Computed values

crystal; space group; case; method; remark; result
otherwise H-terminated GaN(0001); -; "reaction GaCl3(g) + NH2* → NH(GaCl2)* + HCl(g) (exchange with a surface group; the two bonds swap partners) at a surface Ga atom, fractional H surface coverage 0.75, Ga-H at a neighbouring site, slab supercell with 1.05 nm² surface area per side"; HSE06-D3(BJ)//r²SCAN+rVV10; "not checked against measurements; the surface rearranged as it relaxed"; "activation barrier (from the adsorbed state) 1.77 eV; transition-state energy (relative to the separated reactants) -0.88 eV; reverse barrier (from the adsorbed products) 0.05 eV; overall barrier (largest rise from any state to a later one, desorption included) 2.10 eV"
loss of neutral OH on electron ionization of gas-phase Sc(OH) to leave Sc⁺ and 2 free electrons; -; -; r²SCAN-D4//ωB97X-D3(BJ); "not checked against measurements; an electronic state is unsure"; thermochemical threshold energy at 0 K 11.25 eV
gas-phase reaction AsH2(OEt) → AsH2 + OEt; -; -; a collision-limit estimate on PBE0-D3(BJ); not checked against measurements; "log10 of an upper bound on the high-pressure rate constant in s⁻¹ (200 °C) -9.7; log10 of an upper bound on the high-pressure rate constant in s⁻¹ (300 °C) -4.7; log10 of an upper bound on the high-pressure rate constant in s⁻¹ (400 °C) -1.1"
gas-phase reaction Ti(nPr)(NMe2)3 → Ti(NMe2)3 + nPr; -; -; PBE0-D3(BJ); -; "bond dissociation enthalpy at 298 K 243.9 kJ/mol; reaction entropy at 298 K and 1 bar 198 J/(mol K)"
unsupported 6-cation-layer (001) slab cleaved from ferroelectric o-ZrO2 (Pca21); -; polar axis ∥ c, HF coverage of 2 per 27 Å² cell on each face, face signs from as-cut P; r²SCAN+rVV10; "not checked against measurements; the film left that phase as it relaxed, and what it became depends on the search"; "mean bond length in cation layer 1 (counted from the polarization's positive face) 2.117 Å; mean bond length in cation layer 2 (counted from the polarization's positive face) 2.129 Å; mean bond length in cation layer 3 (counted from the polarization's positive face) 2.127 Å; mean bond length in cation layer 4 (counted from the polarization's positive face) 2.127 Å; mean bond length in cation layer 5 (counted from the polarization's positive face) 2.129 Å; mean bond length in cation layer 6 (counted from the polarization's positive face) 2.117 Å"
monoclinic HfO2; P2_1/c, no. 14; N_i-N_i pair, charge -2, at a 3-fold site of O, C1 symmetry, local vibrational mode: the only one, mainly a stretch of N-N; PBEsol at r²SCAN's lattice; its lab check passed, but had no case like this; harmonic wavenumber 1549 cm-1
single Mo atom on freestanding pristine monolayer 1H-NbS2; -; -; r²SCAN+rVV10 on rev-vdW-DF2 geometries; "this method missed its lab check; noisy, as this method makes the sheet falsely magnetic"; "binding energy (at its deepest site, against the free atom, positive if bound) 4.38 eV; energy relative to the free atom (at the transition state for passing through) -1.98 eV"
breakup of surface-bound CH3NC into an adsorbed CH2NC fragment and one hydrogen adatom on the scandium/silicon-terminated (010) face of ScSi (c the shortest axis, b the longest); -; -; harmonic transition-state theory on RPBE//rev-vdW-DF2; -; "log10 of the forward rate constant in s⁻¹ (200 °C) 2.0; log10 of the forward rate constant in s⁻¹ (300 °C) 3.9; log10 of the forward rate constant in s⁻¹ (400 °C) 5.3; log10 of the backward rate constant in s⁻¹ (300 °C, per site at unit coverages) 6.9"
famatinite (Cu3S4Sb); -; r²SCAN geometry; LAK; "its Fermi surface is small, so slight doping could change this greatly; it has a gap, or nearly one, in some functional, so may be no metal"; "product ρλ of resistivity and mean free path (constant mean free path, along a) 235 ×10⁻¹⁶ Ω m²; product ρλ of resistivity and mean free path (constant mean free path, along c) 290 ×10⁻¹⁶ Ω m²; product ρλ of resistivity and mean free path (constant mean free path, from the conductivity's mean over directions) 251 ×10⁻¹⁶ Ω m²"
Si-N cleavage reaction in the SiN_x wet etch by aqueous NH3 (model cluster SiF3-NHSiH3); -; microsolvated by 3 extra waters, 1 mol/L etchant, associative route; DLPNO-CCSD(T)/CBS//B3LYP-D4 plus ωB97M-V/SMD solvation; "this method missed its lab check; no saddle was found, so a constrained structure stands in for it; in ωB97M-V/SMD it lies below a neighboring minimum, so is no barrier from that side"; Gibbs energy of the first transition state relative to the separated reactants (Si-O forms and H transfer, 25 °C) 31.1 kJ/mol
wurtzite AlN(0001) capacitor with shorted RuAl(110) electrodes; -; ferroelectric: 8 cation layers, single domain, electrodes: CsCl-type RuAl strained to the ferroelectric, interfaces: abrupt; PBEsol with a finer k-mesh on r²SCAN+rVV10 geometries; "the same calculation in HSE06 missed its lab check; the electrode is strained by up to 6.2%; an electrode reconstructed"; "electron barrier (interface that the polarization points away from) 2.21 eV; electron barrier (interface that the polarization points toward) 2.50 eV; hole barrier (interface that the polarization points away from) 2.02 eV; hole barrier (interface that the polarization points toward) 1.73 eV"
interstitial H near the a-Al2O3/a-InGa3Zn2O8 interface; -; on the a-InGa3Zn2O8 side, 0.6 Å from interface 1, bonds: 1 O at charge +1, 1 Zn at charge -1, Fermi level at the valence band maximum of a-InGa3Zn2O8, chemical potential from H2 molecules; r2SCAN meta-GGA; "one site in one model; not checked against measurements"; "formation energy (charge +1) -2.14 eV; formation energy (charge 0) 2.08 eV; formation energy (charge -1) 2.92 eV"
(2×2)-O_fcc/Ir(111) at θ_O = 0.25; -; "surface Ir atom (bonded to 9 Ir, and to O of the adsorbate; 1.2 Å below the adsorbate-free surface's top heavy atom) beside intact adsorbed O3, θ = 0.98 nm⁻²"; r²SCAN+rVV10; at best metastable, as a reacted form is lower; "shortest bond length Ir-Ir 2.69 Å; longest bond length Ir-Ir 2.76 Å; bond length Ir-O (to the adsorbate) 1.94 Å"
Zr-substitutional Re in freestanding ML 1T-ZrS2; -; -; dielectric-dependent range-separated hybrid r²SCAN; -; "most stable charge with Fermi level in mid gap 0.00 e; highest stable charge 2 e; lowest stable charge -2 e"
gas-phase dissociation GaH(OEt)⁺ → Ga(OEt)⁺ + H; -; -; ωB97M-V//ωB97X-D3(BJ); not checked against measurements; dissociation energy at 0 K 2.92 eV
gas-phase formation of ZnClI and HCl from ZnCl2 and HI by protonolysis; -; -; r²SCAN-D4//ωB97X-D3(BJ); the same calculation in ωB97M-V missed its lab check on activation energies; activation enthalpy at 298 K (from separated reactants, singlet path) -19.2 kJ/mol